At the hybrid DFT (HSE06) level, a silicon–nitrogen defect pair (Si_{C}–N_{C}) in 4H-silicon carbide (space group P6₃mc, no. 186) (4H polytype, charge 0, spin 1/2, on the hexagonal site of C and the quasi-cubic site of C, about Cs symmetry, nucleus: C with 4 Si at 1.88 to 1.89 Å, 5.26 Å from the atom with the most spin) (remark: this charge is never the stable one) shows an A_iso(¹³C) of 18.4 MHz, a dipolar part of the ¹³C hyperfine interaction, (A∥ − A_iso)/2 of 0.16 MHz, a spin density integrated over the atom's Voronoi cell of 0.004 electrons and a local s-channel spin population (PAW-sphere projection) of 0.002 electrons.
According to DD-PBE0 on HSE06 geometries, a hydrogen–magnesium defect pair (Hᵢ–Mg_{C}) in carbon (C) (space group Fd3̄m, no. 227) (charge +1, spin 1, about C3v symmetry, nucleus: C with 4 C at 1.47 to 1.56 Å, 1.47 Å from the atom with the most spin, mean of 6 alike) has an A_iso(¹³C) of -6.73 MHz, a dipolar part of the ¹³C hyperfine interaction, (A∥ − A_iso)/2 of 1.32 MHz and a spin density integrated over the atom's Voronoi cell of 0.011 electrons.